Simulation summary

crystal, space group, case, theory, remark, result, measured
GaAl3P3As, Pm, "Al(P) (q = 0) center (next to 3 Al and 1 Ga), calculated in a cell of 32 atoms", AK13, doubtful, net magnetic moment of the simulation cell (spin only) 1.999 μ_B, -
CdHg2Se2Te, Cm, "Sb(Te) center, site fraction 1/6", HSE06, -, substitutional energy 1.8 eV, -
CaMgHg2Zn3S7, Cm, -, HSE06, -, Mg–neighbour distance averaged over the 4 closest atoms 2.455 Å; Ca–neighbour distance averaged over the 4 closest atoms 2.681 Å, -
ZrPd2In, P4/mmm, "(110) slab, film 7.2 angstroms in thickness", PBEsol, -, vacuum work function 4.3 eV, -
gallium(III) fluoride, R-3m, -, r²SCAN, -, calculated density 3.919 g/cm^3, GaF3 (R-3c): density 4.47 g/cm³ (298 K)
KAuCl2, C2/m, "(100) slab, film 12.2 angstroms in thickness", LDA, -, EA 2.8 eV, -
beta-strontium carbodiimide, -, "(10-10) slab, film 5.7 angstroms in thickness", HISS, -, calculated energy band gap 2.1 eV, -
Ti6VSb2, P-62m, "Sn(Sb) center, site fraction 1/6", HSE06, -, density of electronic states g(E) within roughly 0.4 eV on either side of the Fermi level 0.684 states/eV per atom, -